Computed values

Within HSE06, RhBiO3 (space group I4/m, #87) is found to have a theoretical least direct gap of 1.52 eV.